Calculated properties

r²SCAN gives the (010) surface of Nb2AsP [Imm2] (10.2 Å film) a γ_surf of 2.43 J/m².
PET-OMat-S (machine-learned potential) predicts that the (001) surface plane of tetragonal NbNiGe [No. 139] (slab thickness = 12.9 Å) has a γ_surf of 1.78 J/m².
r²SCAN gives the (110) surface of Y4Au3Zn [P4/mmm] (7.5 Å film) a γ_surf of 1.12 J/m².
GGA-PBEsol predicts that the (110) surface plane of tetragonal CrNi5 [No. 123] (slab thickness = 6.9 Å) (remark: doubtful) has a γ_surf of 2.81 J/m².
EAM (force field) gives the (110) surface of WPt3Cu2 [P4/mmm] (5.9 Å film) a γ_surf of 2.32 J/m².
HSE06 gives the (10-10) surface plane of hexagonal Ca3RhGa3Ge2 [No. 189] (slab thickness = 17.8 Å) (remark: doubtful: it includes the strain energy of another functional's geometry) a γ_surf of 0.95 J/m².
HSE06 gives the (110) surface plane of tetragonal IrCu [No. 129] (slab thickness = 7.7 Å) (remark: doubtful: it includes the strain energy of another functional's geometry) a γ_surf of 2.72 J/m².
LDA gives the (10-10) surface plane of hexagonal MgIn2P2 [No. 194] (slab thickness = 13.6 Å) (remark: doubtful: it includes the strain energy of another functional's geometry) a γ_surf of 1.26 J/m².
vdW-DF-cx predicts that the (100) surface plane of orthorhombic Sr2IrO3 [No. 71] (slab thickness = 5.5 Å) has a γ_surf of 1.79 J/m².
r2SCAN+D3(BJ)-ATM gives the (010) surface plane of monoclinic Cs4RhO4 [No. 12] (slab thickness = 13.2 Å) a γ_surf of 0.55 J/m².
PET-OMAD-S (machine-learned potential) predicts that the (101) surface of PtTe [P42/mmc] (3.4 Å film) has a γ_surf of 0.71 J/m².
PET-OMat-S (machine-learned potential) gives the (101) surface plane of tetragonal Ta3B2 [No. 127] (slab thickness = 7.2 Å) a γ_surf of 3.48 J/m².